Simulation summary

Compound; Symmetry; Theory; Remark; Relative energy E_rel (reference: P-62m structure) [meV atom⁻¹]
tetragonal Ti2Ge; P4/nmm, no. 129; HSE06 hybrid DFT; doubtful: it includes the strain energy of another functional's geometry; 62.59